r2SCAN+U run on CrGaO3 (C2/c, No. 15), 300 K finished: Λ_median of heat-carrying phonons = 190 nm, median vg of heat-carrying phonons = 3.8 km/s, median heat-carrier lifetime = 45 ps
r2SCAN+rVV10 and r2SCAN run on Cu2HgI4 (copper(I) tetraiodomercurate(II)) (P-42m, No. 111) finished: isotropic average of the electronic dielectric tensor = 6.58
DFT-r2SCAN run on CaSeO4 (calcium selenate) (Cmce, No. 64) finished: ω_max = 956 1/cm, highest zone-centre LO frequency = 956 1/cm, average phonon frequency ⟨ω⟩ = 389 1/cm, Debye temperature from the mean lattice vibrational frequency = 746 K, maximum phonon gap width Δω_max = 351 1/cm, zero-point energy correction = 72.3 meV per atom
r2SCAN + SOC run on AgBSe2 (C2/c, No. 15), electron carriers finished: thermoelectric power at 600 K and a carrier density of 1e+18 cm⁻³ = -658 μV K⁻¹, thermoelectric power at 600 K and a carrier density of 1e+19 cm⁻³ = -460 μV K⁻¹, thermoelectric power at 600 K and a carrier density of 1e+20 cm⁻³ = -267 μV K⁻¹, thermoelectric power at 600 K and a carrier density of 1e+21 cm⁻³ = -109 μV K⁻¹
DFT-r2SCAN run on double perovskite ErO6RuSr2, 600 K finished: frequency at 50% cumulative lattice thermal conductivity = 59 1/cm, frequency at 90% cumulative lattice thermal conductivity = 188 1/cm
r2SCAN+U and HSE06 run on Ba2CrFO3 (P4/nmm, No. 129) finished: static relative permittivity = 14
DFT-r2SCAN run on ordered Ga0.75Al0.25N (P-43m, No. 215), 300 K finished: Λ_median of heat-carrying phonons = 360 nm, median vg of heat-carrying phonons = 4.4 km/s, median heat-carrier lifetime = 72 ps
DFT-r2SCAN run on As4Hf2Ni2Pd2Ti (Pm, No. 6), 600 K (remark: metallic, and in good metals electrons carry most of the heat; the lattice part leaves out scattering by electrons, so may be too high) finished: κL,a = 1.8 W/mK, κph ∥ b = 2.5 W/mK, LTC along the c-axis = 2.2 W/mK
r2SCAN+U run on MnInO3 (indium manganite) (P6_3cm, No. 185), 300 K finished: κL,a = 4.9 W/mK, κph ∥ b = 4.9 W/mK, LTC along the c-axis = 7.6 W/mK
DFT-r2SCAN run on Mg2Pt (I4/mcm, No. 140) finished: ω_max = 347 1/cm, average phonon frequency ⟨ω⟩ = 183 1/cm, Debye temperature from the mean lattice vibrational frequency = 351 K, maximum phonon gap width Δω_max = 9 1/cm, zero-point energy correction = 34.0 meV per atom, heat capacity per unit mass at constant volume and 298 K = 0.285 J g⁻¹ K⁻¹
DFT-r2SCAN run on NbRhTa4 (Cmmm, No. 65) finished: EPC constant λ = 0.27, relative contribution of the three lowest phonon branches to λ = 20 %, superconducting Tc = 0.00 K, superconducting critical temperature Tc (anisotropic calculation) = 0.00 K, Sommerfeld constant γ including the electron-phonon factor (1 + λ) = 9.0 mJ/(K² mol of formula units), electronic density of states N(EF) for both spin directions = 0.50 per eV per atom
DFT-r2SCAN run on rocksalt AsPa finished: formation enthalpy = -1.2 eV per atom
DFT-r2SCAN run on YRhGe2 (Immm) finished: EPC constant λ = 0.32, relative contribution of the three lowest phonon branches to λ = 15 %, superconducting Tc = 0.00 K, superconducting critical temperature Tc (anisotropic calculation) = 0.00 K, Sommerfeld constant γ including the electron-phonon factor (1 + λ) = 3.0 mJ/(K² mol of formula units), electronic density of states N(EF) for both spin directions = 0.24 per eV per atom
HSE06 + SOC run on AlF6H8N2Na (Fm-3m, No. 225), hole carriers (remark: The holes are so heavy that they may hop rather than move in bands, which the calculation assumes) finished: (S²σ/τ)_max at room temperature = 19 ×10¹⁰ W/(m K² s), (S²σ/τ)_max at T = 600 K = 18 ×10¹⁰ W/(m K² s), (S²σ/τ)_max at T = 900 K = 16 ×10¹⁰ W/(m K² s)
r2SCAN + SOC run on RhBi2 (P-1) (remark: The undoped crystal's own electrons and holes change the coefficient by 10 μV/K or more up to 10²¹ per cm³ at 300 K, up to 10²¹ at 600 K and up to 10²¹ at 900 K, and the second set's often at heavier doping and lower temperature too. Those values hang on the overlap, and on giving electrons and holes the same relaxation time. HSE06 gives these bands no gap) finished: undoped conductivity σ divided by scattering time τ at room temperature = 42 ×10¹⁸ per Ω m s, undoped conductivity σ divided by scattering time τ at 600 K = 46 ×10¹⁸ per Ω m s, undoped conductivity σ divided by scattering time τ at 900 K = 51 ×10¹⁸ per Ω m s
HSE06 + SOC run on AgCaF6Sc (P4_2nm, No. 102), hole carriers (remark: The holes are so heavy that they may hop rather than move in bands, which the calculation assumes) finished: thermoelectric power at 600 K and a carrier density of 1e+18 cm⁻³ = 825 μV K⁻¹, thermoelectric power at 600 K and a carrier density of 1e+19 cm⁻³ = 626 μV K⁻¹, thermoelectric power at 600 K and a carrier density of 1e+20 cm⁻³ = 427 μV K⁻¹, thermoelectric power at 600 K and a carrier density of 1e+21 cm⁻³ = 224 μV K⁻¹
DFT-r2SCAN run on Cr2N6Sr5 (C2/c, No. 15) finished: root-mean-square displacement of strontium atoms along a at 298 K = 0.101 Å, √⟨u_b²⟩ of Sr at 298 K = 0.095 Å, root-mean-square displacement of strontium along the c axis at 298 K = 0.096 Å, root-mean-square displacement of chromium atoms along a at 298 K = 0.071 Å, √⟨u_b²⟩ of Cr at 298 K = 0.074 Å, root-mean-square displacement of chromium along the c axis at 298 K = 0.067 Å
r2SCAN + SOC run on CuAu-ordered InGaP2 (P-4m2), electrons finished: peak thermoelectric power factor per relaxation time at room temperature for a thermopower magnitude of 100 μV/K or more = 2.8 ×10¹⁰ W/(m K² s), peak thermoelectric power factor per relaxation time at 600 K for a thermopower magnitude of 100 μV/K or more = 18 ×10¹⁰ W/(m K² s)
DFT-r2SCAN run on CdMg2S3 (Fdd2, No. 43), 300 K finished: third-order force as a percentage of the second-order force for classical thermal displacements = 21, percentage of the inverse lifetime of heat-carrying phonons due to four-phonon collisions = 12
r2SCAN + SOC run on NaCl-type yttrium antimonide, electron carriers (remark: The undoped crystal's own electrons and holes change the coefficient by 10 μV/K or more up to 10²⁰ per cm³ at 300 K, up to 10²¹ at 600 K and up to 10²¹ at 900 K, and the second set's often at heavier doping and lower temperature too. Those values hang on the overlap, and on giving electrons and holes the same relaxation time. r2SCAN can close a real gap. HSE06 gives these bands no gap) finished: (S²σ/τ)_max at room temperature = 1.5 ×10¹⁰ W/(m K² s), (S²σ/τ)_max at T = 600 K = 6.0 ×10¹⁰ W/(m K² s), (S²σ/τ)_max at T = 900 K = 13 ×10¹⁰ W/(m K² s)
r2SCAN and r2SCAN+rVV10 run on S6Sb3Sc (P2_1/m, No. 11) finished: static relative permittivity = 39
DFT-r2SCAN run on MgP2 (Cmce, No. 64), 300 K finished: 50% thermal conductivity accumulation frequency at 100 nm grain size = 82 1/cm, 90% thermal conductivity accumulation frequency at 100 nm grain size = 203 1/cm
HSE06 + SOC run on BaSb (P-62m, No. 189) finished: intrinsic thermopower at room temperature with a scattering rate proportional to the density of states = -493 μV K⁻¹, intrinsic thermopower at 600 K with a scattering rate proportional to the density of states = -271 μV K⁻¹, intrinsic thermopower at 900 K with a scattering rate proportional to the density of states = -207 μV K⁻¹
HSE06 + SOC run on Ba7Cl2F12 (P-6, No. 174), electron carriers finished: thermoelectric power at 600 K and a carrier density of 1e+18 cm⁻³ = -526 μV K⁻¹, thermoelectric power at 600 K and a carrier density of 1e+19 cm⁻³ = -330 μV K⁻¹, thermoelectric power at 600 K and a carrier density of 1e+20 cm⁻³ = -149 μV K⁻¹, thermoelectric power at 600 K and a carrier density of 1e+21 cm⁻³ = -25 μV K⁻¹